Calculated properties

trigonal Mo4S3Se4Te [P3m1, no. 156]
functional: DFT (r2SCAN)
hole effective mass m_h* harmonically averaged over directions: 1.136 mₑ

paraelectric SrBi2Ta2O9 [I4/mmm, no. 139], (001) biaxial strain, ε = -2%
functional: DFT-PBEsol
hole effective mass m_h* harmonically averaged over directions: 1.602 mₑ
energy relative to the unstrained structure: 12.44 meV/atom
mean in-plane normal stress in the tension-positive convention: -7.401 GPa